Relaxed structures from a DFT study of SiHCl3 adsorbed on Si-terminated Mo3Si(110) precovered with 11.8 N per nm²

They can include metastable forms and reference structures, such as a clean host or a free molecule. Learned potentials proposed many of the starting structures, and made any amorphous part.

A slab (Cl3HMo48N16Si25), relaxed in rev-vdW-DF2 with the first 32 atoms held:
93
Lattice="11.9807 0 0 -3.9936 11.2955 0 0 0 25" pbc="T T F"
Si 5.99 0 6
Si 9.984 1.412 6
Si 1.997 2.824 6
Si 5.99 4.236 6
Si -1.997 5.648 6
Si 1.997 7.06 6
Si 5.99 8.472 6
Si -1.997 9.884 6
Mo 0.499 0.706 6.865
Mo 3.494 0.706 6.865
Mo -0.499 3.53 6.865
Mo 8.486 3.53 6.865
Mo 4.493 6.354 6.865
Mo 7.488 6.354 6.865
Mo 0.499 9.178 6.865
Mo 3.494 9.178 6.865
Mo 7.987 0.706 7.729
Mo 5.99 2.118 7.729
Mo 3.994 3.53 7.729
Mo 1.997 4.942 7.729
Mo 0 6.354 7.729
Mo -1.997 7.766 7.729
Mo 7.987 9.178 7.729
Mo 5.99 10.589 7.729
Mo 1.498 2.118 8.594
Mo 10.483 2.118 8.594
Mo 6.489 4.942 8.594
Mo 9.485 4.942 8.594
Mo 2.496 7.766 8.594
Mo 5.491 7.766 8.594
Mo -1.498 10.589 8.594
Mo 1.498 10.589 8.594
Si 3.985 1.459 9.427
Si 7.964 2.766 9.39
Si 3.911 5.642 9.441
Si 7.985 7.065 9.442
Si 4.049 9.898 9.382
Si 7.958 11.247 9.427
Si 0.006 4.306 9.528
Si 0.003 8.453 9.512
Mo 6.55 0.747 10.325
Mo 5.464 3.466 10.334
Mo 9.477 0.597 10.384
Mo -1.486 6.403 10.363
Mo -2.488 9.087 10.376
Mo 2.53 3.601 10.517
Mo 1.446 6.319 10.528
Mo 6.633 9.147 10.615
Mo 1.961 0.71 10.978
Mo -0.09 2.179 11.03
Mo 7.927 4.867 11.03
Mo 5.953 6.253 11.031
Mo 4.069 7.853 11.004
Mo 2.054 9.235 11.024
Mo 9.772 3.413 11.074
Mo 0.045 10.729 11.052
N 8.263 9.172 12.008
Mo 4.449 2.171 12.103
Mo 3.702 5.247 12.073
Mo 4.399 10.533 12.147
Mo 7.377 2.149 12.169
Mo 8.51 7.24 12.265
Mo 7.636 11.009 12.307
Mo -0.195 4.854 12.405
N -1.542 6.536 12.39
N 5.292 8.765 12.441
Mo -0.35 8.209 12.48
N 0.941 6.504 12.574
N 2.908 3.462 12.843
Si 1.65 2.298 12.905
Si 2.408 7.389 12.945
Si 6.468 4.552 13.112
Si 1.902 10.712 13.072
N 4.387 0.245 13.194
N 1.553 0.553 13.248
Si 10.59 1.87 13.232
N 9.177 2.808 13.24
N 0.04 2.935 13.228
N 8.087 5.324 13.213
N 5.405 5.93 13.19
N 1.578 8.956 13.177
Si 6.218 7.532 13.315
Si -1.146 10.723 13.284
N 7.362 0.238 13.431
N 5.991 2.956 13.47
Si 9.593 4.5 13.548
N 10.634 0.248 13.759
N -1.193 9.125 13.843
Cl 4.008 8.222 15.972
Cl 3.894 4.868 16.135
Cl 1.065 6.644 16.108
Si 3.009 6.6 16.751
H 3.044 6.691 18.222

A slab (Cl3HMo48N16Si25), relaxed in rev-vdW-DF2 with the first 32 atoms held:
93
Lattice="11.9807 0 0 -3.9936 11.2955 0 0 0 25" pbc="T T F"
Si 5.99 0 6
Si 9.984 1.412 6
Si 1.997 2.824 6
Si 5.99 4.236 6
Si -1.997 5.648 6
Si 1.997 7.06 6
Si 5.99 8.472 6
Si -1.997 9.884 6
Mo 0.499 0.706 6.865
Mo 3.494 0.706 6.865
Mo -0.499 3.53 6.865
Mo 8.486 3.53 6.865
Mo 4.493 6.354 6.865
Mo 7.488 6.354 6.865
Mo 0.499 9.178 6.865
Mo 3.494 9.178 6.865
Mo 7.987 0.706 7.729
Mo 5.99 2.118 7.729
Mo 3.994 3.53 7.729
Mo 1.997 4.942 7.729
Mo 0 6.354 7.729
Mo -1.997 7.766 7.729
Mo 7.987 9.178 7.729
Mo 5.99 10.589 7.729
Mo 1.498 2.118 8.594
Mo 10.483 2.118 8.594
Mo 6.489 4.942 8.594
Mo 9.485 4.942 8.594
Mo 2.496 7.766 8.594
Mo 5.491 7.766 8.594
Mo -1.498 10.589 8.594
Mo 1.498 10.589 8.594
Si 4.004 1.447 9.418
Si 7.987 2.769 9.4
Si 3.924 5.644 9.441
Si 7.983 7.077 9.441
Si 4.037 9.9 9.39
Si 7.954 11.26 9.43
Si -0.013 4.312 9.49
Si -0.018 8.458 9.493
Mo 6.562 0.746 10.315
Mo 5.501 3.454 10.329
Mo 9.487 0.604 10.401
Mo 2.572 3.546 10.42
Mo -1.484 6.434 10.381
Mo -2.524 9.108 10.393
Mo 1.458 6.266 10.531
Mo 6.589 9.166 10.613
Mo 1.943 0.742 10.99
Mo -0.078 2.228 11.033
Mo 7.931 4.886 11.022
Mo 5.935 6.255 11.007
Mo 4.043 7.858 11.018
Mo 1.984 9.212 11.028
Mo 9.794 3.437 11.109
Mo 0.019 10.753 11.061
N 8.203 9.218 12.016
Mo 4.498 2.159 12.096
Mo 3.58 5.165 12.106
Mo 4.342 10.52 12.133
Mo 7.404 2.131 12.169
Mo 8.429 7.274 12.262
Mo 7.628 11.067 12.349
N -1.593 6.609 12.443
N 5.292 8.797 12.428
Mo -0.272 5.108 12.468
Mo -0.519 8.305 12.495
N 1.651 5.866 12.667
Si 2.393 7.443 12.841
Si 1.613 2.355 12.948
N 2.983 3.361 12.874
Si 6.411 4.526 13.045
N 5.314 5.889 13.127
Si 1.86 10.647 13.097
N 4.39 0.253 13.224
N 1.551 0.615 13.25
N 8.011 5.336 13.194
N 1.438 8.879 13.206
Si 10.65 1.966 13.279
N 9.183 2.827 13.255
N 0.063 3.073 13.254
Si 6.139 7.508 13.307
Si -1.159 10.787 13.312
N 7.33 0.166 13.458
N 6.017 2.921 13.468
Si 9.513 4.526 13.582
N 10.713 0.352 13.828
N -1.301 9.195 13.891
Cl 3.781 8.194 15.928
Cl 3.565 4.858 16.038
Cl 0.794 6.72 16.104
Si 2.741 6.6 16.712
H 2.817 6.664 18.184

A slab (Cl3HMo48N16Si25), relaxed in rev-vdW-DF2 with the first 32 atoms held:
93
Lattice="11.9807 0 0 -3.9936 11.2955 0 0 0 25" pbc="T T F"
Si 5.99 0 6
Si 9.984 1.412 6
Si 1.997 2.824 6
Si 5.99 4.236 6
Si -1.997 5.648 6
Si 1.997 7.06 6
Si 5.99 8.472 6
Si -1.997 9.884 6
Mo 0.499 0.706 6.865
Mo 3.494 0.706 6.865
Mo -0.499 3.53 6.865
Mo 8.486 3.53 6.865
Mo 4.493 6.354 6.865
Mo 7.488 6.354 6.865
Mo 0.499 9.178 6.865
Mo 3.494 9.178 6.865
Mo 7.987 0.706 7.729
Mo 5.99 2.118 7.729
Mo 3.994 3.53 7.729
Mo 1.997 4.942 7.729
Mo 0 6.354 7.729
Mo -1.997 7.766 7.729
Mo 7.987 9.178 7.729
Mo 5.99 10.589 7.729
Mo 1.498 2.118 8.594
Mo 10.483 2.118 8.594
Mo 6.489 4.942 8.594
Mo 9.485 4.942 8.594
Mo 2.496 7.766 8.594
Mo 5.491 7.766 8.594
Mo -1.498 10.589 8.594
Mo 1.498 10.589 8.594
Si 3.991 1.445 9.428
Si 7.978 2.776 9.399
Si 3.887 5.633 9.445
Si 7.963 7.092 9.43
Si 4.049 9.91 9.381
Si 7.981 11.212 9.422
Si 0.021 4.277 9.483
Si 0.009 8.498 9.458
Mo 6.569 0.771 10.312
Mo 5.467 3.464 10.311
Mo 9.499 0.609 10.382
Mo -1.46 6.4 10.352
Mo 2.524 3.588 10.52
Mo 1.399 6.343 10.472
Mo -2.46 9.012 10.524
Mo 6.587 9.175 10.623
Mo 1.976 0.699 10.996
Mo -0.061 2.134 11.002
Mo 9.86 3.461 11.037
Mo 7.927 4.898 10.995
Mo 5.892 6.251 11.019
Mo 4.052 7.864 11.013
Mo 2.068 9.275 11.052
Mo 0.075 10.746 11.124
N -1.85 7.51 11.961
Mo 4.524 2.22 12.132
Mo 7.448 2.209 12.119
Mo 3.616 5.269 12.1
N 8.167 9.286 12.053
Mo 0.067 4.79 12.17
Mo 8.161 7.316 12.196
Mo 4.391 10.6 12.151
Mo 7.628 11.098 12.391
N 0.663 6.663 12.568
Mo -0.331 8.486 12.629
N 5.068 8.793 12.56
Si 1.683 2.321 12.913
N 2.981 3.435 12.89
Si 2.278 7.307 12.927
Si 6.492 4.571 13.084
Si 1.973 10.718 13.149
N 4.497 0.339 13.239
N 0.105 2.976 13.208
N 9.255 2.991 13.206
N 8.08 5.426 13.173
N 5.327 5.876 13.192
N 1.599 0.601 13.286
Si 10.621 1.997 13.258
Si 9.691 4.72 13.325
Si 5.988 7.528 13.335
N 1.739 8.969 13.286
N 7.413 0.318 13.437
Si -1.047 10.862 13.411
N 6.048 2.972 13.466
N 10.667 0.39 13.838
N -1.041 9.311 14.094
Cl 1.148 5.687 15.945
Cl 4.206 4.355 16.142
Cl 3.824 7.688 16.135
Si 3.021 5.896 16.751
H 2.919 5.915 18.223

A slab (Cl3HMo48N16Si25), relaxed in rev-vdW-DF2 with the first 32 atoms held:
93
Lattice="11.9807 0 0 -3.9936 11.2955 0 0 0 25" pbc="T T F"
Si 5.99 0 6
Si 9.984 1.412 6
Si 1.997 2.824 6
Si 5.99 4.236 6
Si -1.997 5.648 6
Si 1.997 7.06 6
Si 5.99 8.472 6
Si -1.997 9.884 6
Mo 0.499 0.706 6.865
Mo 3.494 0.706 6.865
Mo -0.499 3.53 6.865
Mo 8.486 3.53 6.865
Mo 4.493 6.354 6.865
Mo 7.488 6.354 6.865
Mo 0.499 9.178 6.865
Mo 3.494 9.178 6.865
Mo 7.987 0.706 7.729
Mo 5.99 2.118 7.729
Mo 3.994 3.53 7.729
Mo 1.997 4.942 7.729
Mo 0 6.354 7.729
Mo -1.997 7.766 7.729
Mo 7.987 9.178 7.729
Mo 5.99 10.589 7.729
Mo 1.498 2.118 8.594
Mo 10.483 2.118 8.594
Mo 6.489 4.942 8.594
Mo 9.485 4.942 8.594
Mo 2.496 7.766 8.594
Mo 5.491 7.766 8.594
Mo -1.498 10.589 8.594
Mo 1.498 10.589 8.594
Si 3.991 1.445 9.428
Si 7.978 2.776 9.399
Si 3.888 5.633 9.445
Si 7.963 7.092 9.43
Si 4.05 9.909 9.381
Si 7.981 11.211 9.422
Si 0.021 4.277 9.483
Si 0.009 8.498 9.458
Mo 6.57 0.77 10.312
Mo 5.467 3.464 10.311
Mo 9.5 0.609 10.382
Mo -1.459 6.4 10.353
Mo 2.523 3.588 10.52
Mo 1.399 6.343 10.472
Mo -2.46 9.012 10.525
Mo 6.587 9.175 10.623
Mo 1.977 0.698 10.996
Mo -0.06 2.134 11.002
Mo 9.86 3.461 11.037
Mo 7.927 4.898 10.996
Mo 5.892 6.251 11.02
Mo 4.052 7.864 11.012
Mo 2.069 9.274 11.052
Mo 0.075 10.745 11.124
N -1.85 7.51 11.962
Mo 4.524 2.219 12.13
Mo 7.449 2.209 12.117
Mo 3.615 5.268 12.099
N 8.167 9.285 12.053
Mo 0.067 4.79 12.17
Mo 8.161 7.316 12.196
Mo 4.392 10.599 12.15
Mo 7.629 11.097 12.39
N 0.665 6.662 12.569
Mo -0.33 8.485 12.629
N 5.069 8.791 12.559
Si 1.683 2.321 12.913
N 2.981 3.435 12.889
Si 2.279 7.308 12.928
Si 6.493 4.57 13.084
Si 1.974 10.718 13.148
N 4.497 0.339 13.239
N 0.104 2.974 13.205
N 9.255 2.991 13.205
N 8.08 5.426 13.174
N 5.327 5.874 13.193
N 1.6 0.601 13.286
Si 10.62 1.995 13.257
Si 9.691 4.72 13.324
Si 5.988 7.527 13.34
N 1.74 8.969 13.288
N 7.414 0.318 13.435
Si -1.046 10.862 13.412
N 6.05 2.97 13.465
N 10.667 0.389 13.837
N -1.041 9.311 14.094
Cl 1.141 5.388 15.876
Cl 4.246 4.175 16.121
Cl 3.726 7.486 16.21
Si 2.981 5.645 16.745
H 2.834 5.609 18.212

A slab (Cl3HMo48N16Si25), relaxed in rev-vdW-DF2 with the first 32 atoms held:
93
Lattice="11.9807 0 0 -3.9936 11.2955 0 0 0 25" pbc="T T F"
Si 5.99 0 6
Si 9.984 1.412 6
Si 1.997 2.824 6
Si 5.99 4.236 6
Si -1.997 5.648 6
Si 1.997 7.06 6
Si 5.99 8.472 6
Si -1.997 9.884 6
Mo 0.499 0.706 6.865
Mo 3.494 0.706 6.865
Mo -0.499 3.53 6.865
Mo 8.486 3.53 6.865
Mo 4.493 6.354 6.865
Mo 7.488 6.354 6.865
Mo 0.499 9.178 6.865
Mo 3.494 9.178 6.865
Mo 7.987 0.706 7.729
Mo 5.99 2.118 7.729
Mo 3.994 3.53 7.729
Mo 1.997 4.942 7.729
Mo 0 6.354 7.729
Mo -1.997 7.766 7.729
Mo 7.987 9.178 7.729
Mo 5.99 10.589 7.729
Mo 1.498 2.118 8.594
Mo 10.483 2.118 8.594
Mo 6.489 4.942 8.594
Mo 9.485 4.942 8.594
Mo 2.496 7.766 8.594
Mo 5.491 7.766 8.594
Mo -1.498 10.589 8.594
Mo 1.498 10.589 8.594
Si 4.004 1.447 9.418
Si 7.987 2.769 9.4
Si 3.924 5.644 9.441
Si 7.983 7.077 9.441
Si 4.037 9.9 9.391
Si 7.954 11.26 9.43
Si -0.013 4.312 9.49
Si -0.018 8.458 9.493
Mo 6.562 0.746 10.315
Mo 5.501 3.454 10.329
Mo 9.487 0.604 10.401
Mo 2.572 3.546 10.419
Mo -1.484 6.434 10.381
Mo -2.523 9.108 10.393
Mo 1.458 6.266 10.531
Mo 6.59 9.166 10.613
Mo 1.943 0.742 10.99
Mo -0.078 2.228 11.033
Mo 7.931 4.886 11.022
Mo 5.935 6.255 11.006
Mo 4.043 7.858 11.018
Mo 1.984 9.212 11.028
Mo 9.794 3.437 11.109
Mo 0.019 10.753 11.062
N 8.203 9.218 12.016
Mo 4.497 2.159 12.097
Mo 3.58 5.165 12.106
Mo 4.342 10.52 12.133
Mo 7.403 2.131 12.17
Mo 8.429 7.273 12.262
Mo 7.628 11.067 12.349
N -1.592 6.609 12.444
N 5.292 8.797 12.428
Mo -0.272 5.108 12.467
Mo -0.519 8.305 12.496
N 1.65 5.866 12.665
Si 2.393 7.442 12.841
Si 1.614 2.355 12.948
N 2.982 3.361 12.874
Si 6.411 4.526 13.045
N 5.315 5.889 13.126
Si 1.86 10.646 13.097
N 4.39 0.253 13.224
N 1.551 0.615 13.25
N 8.011 5.336 13.194
N 1.438 8.879 13.207
Si 10.65 1.966 13.279
N 9.183 2.826 13.255
N 0.062 3.072 13.253
Si 6.139 7.508 13.307
Si -1.159 10.787 13.312
N 7.329 0.166 13.458
N 6.017 2.921 13.469
Si 9.513 4.526 13.582
N 10.713 0.351 13.828
N -1.3 9.196 13.891
Cl 3.762 8.166 15.926
Cl 3.632 4.825 16.052
Cl 0.814 6.615 16.092
Si 2.76 6.548 16.712
H 2.826 6.622 18.184

A slab (Mo48N16Si24), relaxed in rev-vdW-DF2 with the first 32 atoms held:
88
Lattice="11.9807 0 0 -3.9936 11.2955 0 0 0 25" pbc="T T F"
Si 5.99 0 6
Si 9.984 1.412 6
Si 1.997 2.824 6
Si 5.99 4.236 6
Si -1.997 5.648 6
Si 1.997 7.06 6
Si 5.99 8.472 6
Si -1.997 9.884 6
Mo 0.499 0.706 6.865
Mo 3.494 0.706 6.865
Mo -0.499 3.53 6.865
Mo 8.486 3.53 6.865
Mo 4.493 6.354 6.865
Mo 7.488 6.354 6.865
Mo 0.499 9.178 6.865
Mo 3.494 9.178 6.865
Mo 7.987 0.706 7.729
Mo 5.99 2.118 7.729
Mo 3.994 3.53 7.729
Mo 1.997 4.942 7.729
Mo 0 6.354 7.729
Mo -1.997 7.766 7.729
Mo 7.987 9.178 7.729
Mo 5.99 10.589 7.729
Mo 1.498 2.118 8.594
Mo 10.483 2.118 8.594
Mo 6.489 4.942 8.594
Mo 9.485 4.942 8.594
Mo 2.496 7.766 8.594
Mo 5.491 7.766 8.594
Mo -1.498 10.589 8.594
Mo 1.498 10.589 8.594
Si 3.986 1.459 9.427
Si 7.964 2.767 9.389
Si 3.912 5.642 9.441
Si 7.984 7.064 9.443
Si 4.047 9.898 9.382
Si 7.958 11.247 9.426
Si 0.007 4.309 9.53
Si 0.004 8.452 9.513
Mo 6.55 0.747 10.325
Mo 5.465 3.469 10.333
Mo 9.477 0.596 10.382
Mo -1.485 6.404 10.365
Mo -2.488 9.087 10.375
Mo 2.53 3.601 10.516
Mo 1.451 6.321 10.538
Mo 6.632 9.146 10.614
Mo 1.96 0.71 10.976
Mo -0.09 2.179 11.028
Mo 7.927 4.869 11.03
Mo 5.951 6.253 11.038
Mo 4.067 7.852 11.002
Mo 2.053 9.233 11.026
Mo 9.772 3.414 11.072
Mo 0.044 10.729 11.051
N 8.263 9.171 12.007
Mo 4.449 2.17 12.102
Mo 3.7 5.244 12.073
Mo 4.403 10.532 12.147
Mo 7.378 2.151 12.168
Mo 8.509 7.239 12.263
Mo 7.635 11.009 12.305
Mo -0.193 4.856 12.403
N -1.541 6.538 12.391
N 5.295 8.761 12.434
Mo -0.349 8.208 12.484
N 0.946 6.505 12.591
N 2.911 3.46 12.845
Si 1.65 2.298 12.902
Si 2.413 7.395 12.966
Si 6.471 4.553 13.116
Si 1.902 10.72 13.066
N 4.386 0.248 13.191
N 1.552 0.554 13.245
Si 10.591 1.871 13.231
N 9.178 2.81 13.236
N 0.04 2.936 13.224
N 8.09 5.325 13.213
N 5.404 5.926 13.197
N 1.579 8.965 13.18
Si 6.215 7.533 13.327
Si -1.146 10.727 13.284
N 7.364 0.243 13.424
N 5.994 2.955 13.462
Si 9.596 4.501 13.545
N 10.632 0.248 13.754
N -1.194 9.129 13.841
